{"compound": "single Cu adatom on Zr-substituted Ta(110) (Zr in 1/4 of the top layer)", "method": "DFT (PBEsol)", "remark": "the same calculation in r2SCAN+rVV10 missed its lab check on metal adatoms; the added element's arrangement is assumed", "adatom binding energy relative to the free atom (negative = bound) [eV]": -4.097}
{"compound": "amorphous form of InGaZnO4", "system": "O atom (neighbours Ga at 1.87 Å (which has 4 O), In at 2.07 Å (5 O), In at 2.13 Å (4 O); 3.26 Å from the defect) at an O vacancy (charge 0; the missing O was bonded to 2 In and 1 Ga; nearest metals In at 1.9 Å, In at 1.9 Å, Ga at 3.0 Å, In at 3.1 Å and Ga at 3.5 Å)", "method": "r2SCAN meta-GGA", "remark": "such values missed their lab check; a learned potential made the glass", "electric quadrupole coupling constant C_Q of the O-17 nucleus [MHz]": 4.17, "quadrupolar asymmetry parameter η_Q": 0.52}